CHCHCCHCHO(ads) on Ru(0001); optB88-vdW//rev-vdW-DF2 (remark: the same calculation in rev-vdW-DF2 missed its lab check); formation energy (against CH4(g), H2O(g) and H2(g)) 4.33 eV
SiN(CH3)2 adsorbed on Mo(110); optB88-vdW//rev-vdW-DF2 (remark: the same calculation in rev-vdW-DF2 missed its lab check); formation energy (against CH4(g), NH3(g), SiH4(g) and H2(g)) -0.23 eV